Calculated properties

r2SCAN with spin–orbit coupling run on PbPo (lead polonide) (#225) (remark: The undoped crystal's own electrons and holes change the coefficient by 10 μV/K or more up to 10¹⁹ per cm³ at 300 K, up to 10²⁰ at 600 K and up to 10²⁰ at 900 K, and the second set's often at heavier doping and lower temperature too. Those values hang on the overlap, and on giving electrons and holes the same relaxation time. r2SCAN can close a real gap. HSE06 gives these bands no gap) finished: undoped carriers of each sign (300 K) = 2e+19 per cm³, undoped carriers of each sign (600 K) = 5.5e+19 per cm³, undoped carriers of each sign (900 K) = 1.1e+20 per cm³
r2SCAN with spin–orbit coupling run on BaHfN2 (P4/nmm) finished: undoped carriers of each sign (900 K) = 6e+15 per cm³
r2SCAN with spin–orbit coupling run on LiSr₂Ge₃ (#69) (remark: The undoped crystal's own electrons and holes change the coefficient by 10 μV/K or more up to 10²⁰ per cm³ at 300 K, up to 10²¹ at 600 K and up to 10²¹ at 900 K, and the second set's often at heavier doping and lower temperature too. Those values, of which some even have their sign reversed, hang on the overlap, and on giving electrons and holes the same relaxation time. r2SCAN can close a real gap. HSE06 gives these bands no gap) finished: undoped carriers of each sign (300 K) = 4.5e+20 per cm³, undoped carriers of each sign (600 K) = 4.9e+20 per cm³, undoped carriers of each sign (900 K) = 5.6e+20 per cm³
HSE06 with spin–orbit coupling run on Al2BiAs (I-42d) finished: undoped carriers of each sign (600 K) = 4e+14 per cm³, undoped carriers of each sign (900 K) = 3.9e+16 per cm³
HSE06 with spin–orbit coupling run on Ca₂GeSe₃ (#71) finished: undoped carriers of each sign (900 K) = 1.7e+15 per cm³
HSE06 with spin–orbit coupling run on Zr₂NiP₂ (#194) finished: undoped carriers of each sign (300 K) = 7.3e+20 per cm³, undoped carriers of each sign (600 K) = 7.8e+20 per cm³, undoped carriers of each sign (900 K) = 8.7e+20 per cm³
r2SCAN with spin–orbit coupling run on HfS₃ (hafnium trisulfide) (#63) (remark: The undoped crystal's own electrons and holes change the coefficient by 10 μV/K or more up to 10¹⁸ per cm³ at 900 K, and the second set's often at heavier doping and lower temperature too. Those values hang on the gap, and on giving electrons and holes the same relaxation time. r2SCAN usually makes a gap too narrow. HSE06 gives these bands a gap of 1.79 eV) finished: undoped carriers of each sign (600 K) = 5.9e+14 per cm³, undoped carriers of each sign (900 K) = 7.2e+16 per cm³
r2SCAN with spin–orbit coupling run on Rh2WO6 (P42/mnm) (remark: The undoped crystal's own electrons and holes change the coefficient by 10 μV/K or more up to 10²⁰ per cm³ at 300 K, up to 10²¹ at 600 K and up to 10²¹ at 900 K, and the second set's often at heavier doping and lower temperature too. Those values, of which some even have their sign reversed, hang on the gap, and on giving electrons and holes the same relaxation time. r2SCAN usually makes a gap too narrow. HSE06 gives these bands a gap of 1.21 eV) finished: undoped carriers of each sign (300 K) = 2.9e+19 per cm³, undoped carriers of each sign (600 K) = 1.2e+20 per cm³, undoped carriers of each sign (900 K) = 2.8e+20 per cm³
r2SCAN with spin–orbit coupling run on PbZrS₃ (#62) finished: undoped carriers of each sign (900 K) = 1.8e+16 per cm³
HSE06 with spin–orbit coupling run on ordered Hg₀.₅Cd₀.₅Te (#160) finished: undoped carriers of each sign (300 K) = 2.9e+15 per cm³, undoped carriers of each sign (600 K) = 2.1e+17 per cm³, undoped carriers of each sign (900 K) = 1.2e+18 per cm³
r2SCAN with spin–orbit coupling run on Ag₃SbO₄ (#91) (remark: The undoped crystal's own electrons and holes change the coefficient by 10 μV/K or more up to 10¹⁹ per cm³ at 300 K, up to 10²⁰ at 600 K and up to 10²¹ at 900 K, and the second set's often at heavier doping and lower temperature too. Those values, of which some even have their sign reversed, hang on the gap, and on giving electrons and holes the same relaxation time. r2SCAN usually makes a gap too narrow. HSE06 gives these bands a gap of 1.04 eV) finished: undoped carriers of each sign (300 K) = 3.9e+17 per cm³, undoped carriers of each sign (600 K) = 1.1e+19 per cm³, undoped carriers of each sign (900 K) = 4e+19 per cm³
r2SCAN with spin–orbit coupling run on MgTa₂S₄ (#44) (remark: The undoped crystal's own electrons and holes change the coefficient by 10 μV/K or more up to 10¹⁸ per cm³ at 300 K, up to 10¹⁹ at 600 K and up to 10²⁰ at 900 K, and the second set's often at heavier doping and lower temperature too. Those values, of which some even have their sign reversed, hang on the gap, and on giving electrons and holes the same relaxation time. r2SCAN usually makes a gap too narrow. HSE06 gives these bands a gap of 0.48 eV) finished: undoped carriers of each sign (300 K) = 1.5e+17 per cm³, undoped carriers of each sign (600 K) = 5.1e+18 per cm³, undoped carriers of each sign (900 K) = 2.3e+19 per cm³
r2SCAN with spin–orbit coupling run on LaMoN3 (R3c) (remark: The undoped crystal's own electrons and holes change the coefficient by 10 μV/K or more up to 10¹⁸ per cm³ at 900 K, and the second set's often at heavier doping and lower temperature too. Those values hang on the gap, and on giving electrons and holes the same relaxation time. r2SCAN usually makes a gap too narrow. HSE06 gives these bands a gap of 1.91 eV) finished: undoped carriers of each sign (900 K) = 1.2e+17 per cm³
HSE06 with spin–orbit coupling run on SrCaMgP₂ (#36) finished: undoped carriers of each sign (900 K) = 8.6e+14 per cm³
r2SCAN with spin–orbit coupling run on K₂PdCl₄ (potassium tetrachloropalladate) (#123) finished: undoped carriers of each sign (900 K) = 2.7e+16 per cm³
r2SCAN with spin–orbit coupling run on SrCaSb (#139) (remark: The undoped crystal's own electrons and holes change the coefficient by 10 μV/K or more up to 10¹⁸ per cm³ at 300 K, up to 10²⁰ at 600 K and up to 10²¹ at 900 K, and the second set's often at heavier doping and lower temperature too. Those values, of which some even have their sign reversed, hang on the gap, and on giving electrons and holes the same relaxation time. r2SCAN usually makes a gap too narrow. HSE06 gives these bands a gap of 0.59 eV) finished: undoped carriers of each sign (300 K) = 2.2e+17 per cm³, undoped carriers of each sign (600 K) = 1.4e+19 per cm³, undoped carriers of each sign (900 K) = 6.8e+19 per cm³
r2SCAN with spin–orbit coupling run on Pd₂GeO₆ (#12) finished: undoped carriers of each sign (900 K) = 3.4e+16 per cm³
r2SCAN with spin–orbit coupling run on FeSi-type ruthenium monosilicide (remark: The undoped crystal's own electrons and holes change the coefficient by 10 μV/K or more up to 10¹⁹ per cm³ at 300 K, up to 10²¹ at 600 K and up to 10²¹ at 900 K, and the second set's often at heavier doping and lower temperature too. Those values, of which some even have their sign reversed, hang on the gap, and on giving electrons and holes the same relaxation time. HSE06 gives these bands a gap of 0.64 eV) finished: undoped carriers of each sign (300 K) = 7.2e+18 per cm³, undoped carriers of each sign (600 K) = 1.5e+20 per cm³, undoped carriers of each sign (900 K) = 4.9e+20 per cm³
HSE06 with spin–orbit coupling run on nevskite (BiSe) (P-3m1) finished: undoped carriers of each sign (300 K) = 4.1e+19 per cm³, undoped carriers of each sign (600 K) = 9.3e+19 per cm³, undoped carriers of each sign (900 K) = 1.5e+20 per cm³
r2SCAN with spin–orbit coupling run on Hf2TlC (P63/mmc) (remark: The undoped crystal's own electrons and holes change the coefficient by 10 μV/K or more up to 10²¹ per cm³ at 300 K, up to 10²¹ at 600 K and up to 10²¹ at 900 K, and the second set's often at heavier doping and lower temperature too. Those values hang on the overlap, and on giving electrons and holes the same relaxation time. r2SCAN can close a real gap. HSE06 gives these bands no gap) finished: undoped carriers of each sign (300 K) = 8.1e+21 per cm³, undoped carriers of each sign (600 K) = 8.1e+21 per cm³, undoped carriers of each sign (900 K) = 8.1e+21 per cm³
HSE06 with spin–orbit coupling run on Ta₃Ru₅B₂ (#127) finished: undoped carriers of each sign (300 K) = 5.2e+21 per cm³, undoped carriers of each sign (600 K) = 5.2e+21 per cm³, undoped carriers of each sign (900 K) = 5.2e+21 per cm³
r2SCAN with spin–orbit coupling run on 4H-gallium(II) selenide finished: undoped carriers of each sign (900 K) = 8.6e+15 per cm³
HSE06 with spin–orbit coupling run on HfTi₂Pt₄Sb₄ (#121) finished: undoped carriers of each sign (900 K) = 7.3e+16 per cm³
HSE06 run on HoMgIn (#189) finished: undoped carriers of each sign (300 K) = 3.6e+20 per cm³, undoped carriers of each sign (600 K) = 3.9e+20 per cm³, undoped carriers of each sign (900 K) = 4.4e+20 per cm³